Si [Fd-3m], interstitial Au at the intrinsic stacking fault on (111), charge +1 by r2SCAN (VASP) => Bader charge on Au at the most stable fault site -1.0 e, d_min(Au–Si) at the minimum-energy site in the fault 2.446 Å, Bader charge on Au in the bulk-like region far from the fault -0.9 e, distance from Au to its nearest Si neighbor in the bulk-like region far from the fault 2.447 Å
Si dangling bond with mixed back-bonding (two C, one N) near nitrided-SiO2-covered 4H-SiC(11-20), 0.6 Å into the 4H-SiC from interface 1, total charge 0, reaction: Si-H + H′2 → Si-H′ + HH′ by HSE (remark: one path at one site in one model; an end point may not be fully relaxed; this method missed its lab check) => ETS − EFS 1.80 eV